Mn2Fe2Co2GaAl [P-4m2], neutral Vac_{Co} defect, 32-atom cell, chemical potentials of the pure elements by MACE-MPA-0 (machine-learned potential) => formation energy 1.31 eV